CaZnBiSb in I4/mmm
functional: DFT (PBEsol)
remark: without LO-TO splitting
highest optical phonon frequency at Γ: 179 cm⁻¹